Computed values

crystal & space group & system & functional & work function [eV] \\
\hline
(100) SrTaIr surface & P4/nmm & 6.8 Å slab & r2SCAN & 3.34 \\